Simulation summary

gaseous MoCl(CO)2⁺, triplet, cation of: dicarbonylchloromolybdenum
functional: ωB97X-D3(BJ)
remark: a ground state's spin is unsure
Mo partial atomic charge (Hirshfeld): 0.79 e
Cl partial atomic charge (Hirshfeld): -0.04 e
sum of the C and O Hirshfeld charges in each carbonyl ligand: 0.12 e
Mo Hirshfeld spin population: 1.57
Cl Hirshfeld spin population: 0.23
Hirshfeld spin per CO: 0.10

adlayer of dmap on Ni-terminated δ-Ni2Si(100) (axes b < a < c), 1.57 nm² cell, dmap: 1-dimethylamino-2-propoxide
functional: r²SCAN+rVV10//rev-vdW-DF2
remark: not checked against measurements; a forced packing, past saturation
ΔEf per adsorbate at θ = 3.8 nm⁻² (ref. CH4(g), H2O(g), NH3(g), H2(g)): 4.39 eV

pristine Ru(0001), (1-ethyl-1,4-cyclohexadiene)(ethylbenzene)ruthenium adsorbed on a full inhibitor layer of bis(dimethylamino)dimethylsilane (bound by SiMe2(NMe2)2 → SiC6H17N2* + ½ H2; 1.9 per nm²), 1.57 nm² cell
functional: transition-state theory on r²SCAN+rVV10
remark: not checked against measurements; with estimated vibrations
Arrhenius E_des for intact molecular desorption at 250 °C: 0.66 eV
log10 of the frequency factor for molecular desorption in s⁻¹ at 250 °C: 19.1
log10(k_des/s⁻¹) for molecular desorption at 150 °C: 11.2
log10(k_des/s⁻¹) for molecular desorption at 250 °C: 12.7

zinc blende gallium arsenide, Li_i diffusion, path: the lowest for long-range travel, charge +1
functional: r²SCAN
remark: a rival form or path lies close; this method missed its lab check
ΔVm (> 0 if the migration barrier rises under compression): 2.4 Å3
dE_m/dε for in-plane biaxial strain, (001) plane (ε > 0 in tension): -12 meV/%
minimum strain derivative of the migration barrier over orientations, uniaxial stress along [110] (tensile strain positive): -15 meV/%
(∂Em/∂ε)_max over orientations, uniaxial stress along [110], tension positive: 2 meV/%

the gas-phase ion-pair formation e⁻ + Zr(MeCp)2Me → Zr(MeCp)2⁺ + CH3⁻ + e⁻
functional: B2GP-PLYP-D3(BJ)//ωB97X-D3(BJ)
remark: not checked against measurements
thermochemical threshold at 0 K: 8.04 eV

Ta on W's site beside O on Se's site in free-standing monolayer 2H-WSe2
functional: rev-vdW-DF2
remark: such values missed their lab check
transition level ε(0/-) measured from the VBM: 0.43 eV
transition level ε(0/-) measured down from the CBM: 1.17 eV
vacuum-referenced (0/-1) charge transition level: -4.88 eV

clean rhodium (111) surface, ordered monolayer of the thiol C8H18S (R-SH → RS* + ½ H2, R = octyl), 5.36 molecules per nm², 1 per cell
functional: optB88-vdW on rev-vdW-DF2 geometries
remark: not checked against measurements; noisy by about 0.05 eV
Φ_bare: 5.46 eV

bare (0001) β-Si3N4, surface Si atom (bonded to 3 N, and to S of the adsorbate; 0.3 Å below the adsorbate-free surface's top heavy atom) beside intact adsorbed EtSH, coverage 0.67 per nm²
functional: r²SCAN+rVV10
remark: the surface is metastable, as it has a lower form; at best metastable, as a reacted form is lower
distance from Si to its nearest bonded N neighbour: 1.62 Å
d_max(Si–N): 1.80 Å
distance from surface Si to the bonded S atom of the adsorbate: 2.28 Å

methylated amorphous SiO2 with 2.8 Si-CH3/nm² and 1.4 OH/nm² (model of SiOCH), reaction OH* + iPrOH → OiPr* + H2O (iPrOH = isopropanol), 1.45 nm² cell
functional: rev-vdW-DF2//r²SCAN+rVV10
remark: r2SCAN+rVV10 missed its lab check on barriers; one patch of a glass that a learned potential made; the slab may have a lower form
barrier height measured from the adsorbed state: 1.33 eV
transition-state energy referenced to the reactants at infinite separation: 0.54 eV

monoclinic gallium oxide, hydrogen interstitial adjacent to the hydrogen interstitial, charge 0, atom: Ga with 6 O at 1.93 to 2.05 Å, 2.4 Å from the defect
functional: r²SCAN ΔSCF
remark: such values missed their lab check, which had only other elements
Ga 2p binding energy shift with respect to the corresponding site in the pristine bulk: 0.07 eV
ΔEB(Ga 2p) relative to the perfect-crystal Ga site average: 0.03 eV
Ga 2p initial-state CLS vs. the equivalent site in defect-free bulk: 0.09 eV
final-state contribution to the Ga 2p core-level shift relative to the same site in the perfect crystal: -0.02 eV

elementary reaction Al(CH3)2Cl* → Al(CH3)Cl* + CH3* on the Al-terminated (001) surface of θ-phase CuAl2 with copper preadsorbed at 21.9 atoms/nm², 1.46 nm² cell
functional: harmonic transition-state theory on rev-vdW-DF2
remark: this method missed its lab check on clean surfaces' barriers; the layer has a lower arrangement that the search missed; the barrier may be too high, as the path starts above the reactants' lowest state; the surface itself rearranges; counts from the reactant's rearranged layer; the top may be too high, as its layer is in a higher form than the reactant's; the layer is metastable; may be too fast, as any rise to the separated fragments isn't counted
common logarithm of the reaction probability per molecule striking the surface from the gas at 300 °C: 0.0

freestanding (111)-oriented HfO2 thin film 5 cation layers thick, cut from the ferroelectric orthorhombic Pca2_1 phase, polar axis c, with 1 × (OH⁻ added on the positive face and H⁺ added on the negative face) per 45 Å² cell
functional: r²SCAN+rVV10
remark: not checked against measurements; sensitive to the arrangement of H; the k-mesh can miss a band edge
χ (bulk CBM, P⁺ surface): 2.03 eV
electron affinity from the bulk CBM at the negative polar surface: 1.55 eV

bare Ir(111) surface, C atom (in C2H6Si; bonded to 3 H and Si; one of 2 alike) of the adsorbed product of the step SiMe3* → SiMe2* + Me* (earlier: SiMe3(NMe2) dissociates at its bond to NMe2), coverage 0.98 per nm²
functional: r²SCAN ΔSCF on r²SCAN+rVV10 geometries
remark: not checked against measurements; the product may have lower forms
C 1s binding energy plus the adsorbate-free surface's work function, minus the 1s binding energy of C bonded to 3 H and one Si in gas-phase Me3SiNMe2: -0.77 eV
initial-state C 1s binding-energy shift vs. C bound to 3 H and Si in gas-phase (dimethylamino)trimethylsilane, after adding the adsorbate-free substrate's work function: 1.54 eV
final-state component of the C 1s CLS vs C bonded to 3 H and Si in Me3SiNMe2(g), with the adsorbate-free surface work function Φ added: -2.31 eV

amorphous In-Ga-Zn-O (In:Ga:Zn = 10:1:1), In atom (bonded to 6 O; 3.63 Å from the defect) at interstitial H (charge +1; as a hydroxyl; nearest metals In at 2.5 Å, In at 2.6 Å, Zn at 2.8 Å, In at 3.1 Å and Ga at 3.3 Å)
functional: r²SCAN
remark: not checked against measurements; a learned potential made the glass; without the cell's charged background, about 0.2 eV higher per unit of positive charge; with the core hole its sign may differ
initial-state In 1s binding energy relative to the average for indium in the defect-free film: -0.11 eV
defect-induced initial-state shift in the In 1s binding energy of the same atom: 0.07 eV

interstitial O in a non-crystalline In-Ga-Zn mixed oxide (In:Ga:Zn = 1:1:2 by moles of metal), at a site where it rests at charge 0 as a peroxide ion, with O bonded to Ga at 1.94 Å, Zn at 1.98 Å, Zn at 2.24 Å, and O bonded to Zn at 2.09 Å, Zn at 2.22 Å
functional: r²SCAN
remark: a learned potential made the glass; not checked against measurements, and a related check on crystals missed; a single hole may be bound too weakly; one site in one model
transition level ε(0/-) measured down from the CBM: 0.95 eV
transition level ε(-/2-) measured down from the CBM: 0.92 eV
transition level ε(0/-) measured from the VBM: 0.41 eV
transition level ε(-/2-) measured from the VBM: 0.44 eV

the gas-phase oxidative addition CoCp(CO) + CH3OH → CoH(CH3O)Cp(CO)
functional: ωB97M-V//ωB97X-D3(BJ)
remark: this method missed its lab check on activation energies
H(TS) − H(separated reactants) at 298 K on the singlet (S = 0) surface: 100.9 kJ/mol

gaseous Cu(OMe)⁺, doublet, cation of: methoxocopper
functional: ωB97X-D3(BJ)
zero-point energy: 1.049 eV
lowest normal-mode frequency (harmonic): 65 1/cm
ω_max (harmonic): 3164 1/cm

Hf0.5Zr0.5O2/SiO2 on Si(001), O atom (bonded to 2 Si at 1.61 to 1.64 Å with an angle of 147°; 2.6 Å into the amorphous SiO2 from the Si/SiO2 interface at the channel's lower face) in a stack
functional: HSE06 ΔSCF
remark: atoms' shifts narrowly missed their lab check; one small model of the interface
shift in oxygen 1s binding energy from the average for atoms inside the amorphous SiO2 layer atop the channel: -0.01 eV

the reactant complex of the gas-phase ligand exchange Ga(CH3)3 + AlH(CH3)2 → GaH(CH3)2 + Al(CH3)3, singlet
functional: PW6B95-D3(BJ)//ωB97X-D3(BJ)
remark: not checked against measurements
enthalpy minus the summed enthalpies of the isolated reactants, all at 298 K: -61.9 kJ/mol

HZO [Pc], substitutional carbon impurity at the oxygen site, polar orthorhombic phase, Hf and Zr in alternate (001) planes, charge +1, spin 1/2, on the O site with 2 Hf and 2 Zr at a mean 2.19 Å, about C1 symmetry
functional: HSE06
remark: this charge is never the stable one
spin population summed over all C atoms: 0.64 electrons
spin population summed over all Hf atoms: 0.10 electrons
spin population summed over all O atoms: 0.25 electrons
spin population summed over all Zr atoms: 0.00 electrons

InGaZnO4 in the amorphous state, Zn atom (neighbours O at 1.93, 1.96 and 1.98 Å; H at 1.80 Å; nearest metal Zn at 2.71 Å; 1.8 Å from the defect) at an O vacancy holding one H (charge +1; as H on metal; the missing O was bonded to 1 In, 1 Ga and 2 Zn; nearest metals Zn at 2.1 Å, Ga at 2.1 Å, In at 2.1 Å, Zn at 2.3 Å and Zn at 3.3 Å)
functional: LAK on r²SCAN geometries
remark: such values missed their lab check; a learned potential made the glass
⁶⁷Zn quadrupolar coupling constant C_Q: 23.1 MHz
EFG asymmetry parameter η: 0.33

rutile-phase TiO2 containing 2 In and 1 W in place of Ti atoms per 8 formula units, lowest arrangement found, stress-free, space group Imm2, the ideal rutile cell's axes a ≤ b, single domain at 0 K and fixed strain
functional: r²SCAN+rVV10 with PBEsol's Born charges and ε∞
remark: this method missed its lab check; the cell is polar, so this may be a frozen ferroelectric's response; undoped rutile TiO2 comes out much too soft
mean static relative permittivity: 89.4
total (electronic + ionic) dielectric constant along a: 106
static εr along b: 106
static εr along c: 56.5

In-Zn-O in the amorphous phase (In:Zn at. ratio 1:3), Zn atom (bonded to 4 O; 3.24 Å from the defect) at interstitial H (charge -1; as H on metal; nearest metals Zn at 1.7 Å, Zn at 1.7 Å, Zn at 2.6 Å, In at 3.0 Å and Zn at 3.1 Å)
functional: HSE06 on r²SCAN geometries
remark: such values missed their lab check; a learned potential made the glass; usually not the lowest form at this charge; includes a lasting rearrangement of the glass
⁶⁷Zn quadrupolar coupling constant C_Q: 20.7 MHz

H12Si108 model of a-Si:H with 10% H, one Ar atom, at one cell's bottleneck, in a ring of 12 Si atoms, centred 1.52 Å from the nearest atom of the undisturbed glass, closest contact Ar to H 2.39 Å
functional: r²SCAN on r²SCAN+rVV10 geometries
remark: not checked against measurements; a learned potential made the glass; bonds of the glass change
Ea for permeation (highest transition state on the easiest route through the glass vs. the free gas): 4.66 eV
diffusion activation energy ED (maximum along the most favourable pathway through the glass, measured from the most stable site): 4.57 eV